Computed values

Task: estimate the HSE12 result for Zr$_{5}$Co (#65).
Answer: calculated band gap E$_{g}$ 0.00 eV